DFT results

With r²SCAN+DMFT at 600 K with a fixed double counting, we obtain for tetragonal Fe4CoGa [P4/mmm] a DMFT-calculated visible light transmission (VLT) through a 10 nm metal layer of 22 %, a paramagnetic gap from the DMFT optics calculation of 0.0 eV, a DMFT optical conductivity integrated up to 0.5 eV, normalized to the band-structure value of 79 %, an α(5000 nm) from DMFT of 27.9 per μm, a R(5000 nm) from DMFT of 84 % and a DMFT solar absorptance of a flat surface of 35 %. Calculations on rhombohedral Fe2Al2SiTe2 [R-3m] with r²SCAN+DMFT at 600 K with no U on the anions and a fixed double counting yield a DMFT-calculated visible light transmission (VLT) through a 10 nm metal layer of 56 %, a paramagnetic gap from the DMFT optics calculation of 0.0 eV, a DMFT optical conductivity integrated up to 0.5 eV, normalized to the band-structure value of 66 %, an α(5000 nm) from DMFT of 20.6 per μm, a R(5000 nm) from DMFT of 75 % and a DMFT solar absorptance of a flat surface of 66 %. With r²SCAN+DMFT at 600 K with a fixed double counting, we obtain for orthorhombic ErMn4Fe2Sn6 [Cmm2] (remark: 4f levels left out) a DMFT-calculated visible light transmission (VLT) through a 10 nm metal layer of 20 %, a paramagnetic gap from the DMFT optics calculation of 0.0 eV, a DMFT optical conductivity integrated up to 0.5 eV, normalized to the band-structure value of 63 %, an α(5000 nm) from DMFT of 19.8 per μm, a R(5000 nm) from DMFT of 78 % and a DMFT solar absorptance of a flat surface of 44 %. With r²SCAN+DMFT at 600 K with no U on the anions and a fixed double counting, we obtain for rhombohedral Fe5AlS8 [R-3m] a DMFT-calculated visible light transmission (VLT) through a 10 nm metal layer of 43 %, a paramagnetic gap from the DMFT optics calculation of 0.0 eV, a DMFT optical conductivity integrated up to 0.5 eV, normalized to the band-structure value of 71 %, an α(5000 nm) from DMFT of 22.6 per μm, a R(5000 nm) from DMFT of 81 % and a DMFT solar absorptance of a flat surface of 55 %. With r²SCAN+DMFT at 600 K with no U on the anions and a fixed double counting, we obtain for monoclinic Li2Ba3Fe4As6 [C2/m] (remark: as a metal, which may be false) a DMFT-calculated visible light transmission (VLT) through a 10 nm metal layer of 45 %, a paramagnetic gap from the DMFT optics calculation of 0.0 eV, a DMFT optical conductivity integrated up to 0.5 eV, normalized to the band-structure value of 65 %, an α(5000 nm) from DMFT of 13.4 per μm, a R(5000 nm) from DMFT of 69 % and a DMFT solar absorptance of a flat surface of 60 %.